Ge8CoSi23 (I-42m) by PBE (remark: doubtful) => largest on-site spin moment 0.657 μ_B
ScCd3 (P63/mmc), (0001) surface, 12.0 Å film by rev-vdW-DF2 => near-Fermi-level density of states (DOS, window half-width ≈ 0.2 eV) 0.586 states/eV per atom
Ir5CoAl6 (Cmmm), (010)-oriented surface, 6.4 Å thick film by PET-OMat-S (machine-learned potential) => E_surf 1.8 J/m^2
ordered Cd0.5Hg0.5S (P3m1), (11-20)-oriented surface, 8.3 Å thick film by rev-vdW-DF2 => CBM depth below vacuum 4.8 eV